Computed values

Formula & Symmetry & Functional & Result & measured \\
\hline
Mg$_2$SiO$_4$ & P$\bar{3}$m1, trigonal & DFT-r2SCAN & E$_f$ -3.01 eV per atom & Mg2SiO4 (olivine, Pnma): formation enthalpy -2170.4 kJ/mol (298.15 K) \\
cubic perovskite SrSiO$_3$ & - & diffusion Monte Carlo on cohesion (with LDA's fixed nodes) & DMC atomization energy per atom 5.97 eV per atom & - \\